According to r2SCAN+rVV10, La₂SbTe (Pmmn, no. 59) has an elastic tensor component C44 of 18.0 GPa, an elastic tensor component C55 of 66.4 GPa and an elastic tensor component C66 of 18.4 GPa.

According to r2SCAN+rVV10, AlCl₄Hg₂In (Cm, no. 8) has a CBM effective mass of 0.72 mₑ.